Computed values

formula	space group	theory	net magnetization [Bohr magnetons per atom]
NaPu(PO4)2	C2/m	r2SCAN+U	0.25
Fe₂AgCl₆	C2	r2SCAN+U+rVV10	0.11
AlV₇	Cmmm	r2SCAN	0.10
VYF₅	C2/c	r2SCAN+U	0.00